Simulation summary

rVV10 run on rhombohedral HfTeH2 (R-3m) (remark: without LO-TO splitting) finished: highest-frequency Γ mode without LO–TO splitting = 1234 cm⁻¹
r2SCAN+rVV10 run on Mo4Se3 (R-3m) (remark: without LO-TO splitting) finished: highest-frequency Γ mode without LO–TO splitting = 350 cm⁻¹
PET-OMat-S (machine-learned potential) run on hexagonal ordered MoAs0.4P0.6 (P-6m2) (remark: without LO-TO splitting) finished: highest-frequency Γ mode without LO–TO splitting = 428 cm⁻¹
DFT (PBEsol) run on tetragonal Al2PtPd (P4/mmm) (remark: without LO-TO splitting) finished: highest-frequency Γ mode without LO–TO splitting = 346 cm⁻¹